Calculated properties

Calculations on Rb2TiCl4Br2 in I4/m (on the lattice of Rb2ZrCl4Br2) with HSE06 hybrid DFT (remark: without LO-TO splitting) yield a highest Γ-point phonon frequency of 332 cm-1. Calculations on SnCa₃F₂ in Cmcm with r2SCAN meta-GGA (remark: without LO-TO splitting) yield a highest Γ-point phonon frequency of 407 cm-1. Calculations on Mo3Au2 in I4/mmm with PET-OMAD-S (machine-learned potential) (remark: without LO-TO splitting) yield a highest Γ-point phonon frequency of 239 cm-1. With DFT (PBEsol), we obtain for MoSe3 in Imma (remark: without LO-TO splitting) a highest Γ-point phonon frequency of 280 cm-1. With r2SCAN meta-GGA, we obtain for Sn₇Si in R3m (-0.75% equibiaxial strain in (11-20)) (remark: without LO-TO splitting) a highest Γ-point phonon frequency of 328 cm-1. With r2SCAN meta-GGA, we obtain for Al2GeSe in I-42d (+2% biaxial strain in the (001) plane) (remark: without LO-TO splitting) a highest Γ-point phonon frequency of 384 cm-1. With PET-OMat-S (machine-learned potential), we obtain for SiSn in Cm (remark: without LO-TO splitting) a highest Γ-point phonon frequency of 437 cm-1. With r²SCAN+D3(BJ), we obtain for PtHfSSe₃ in P3m1 (under biaxial strain of +4.5% in the (0001) plane, other dimensions fixed) (remark: without LO-TO splitting) a highest Γ-point phonon frequency of 278 cm-1.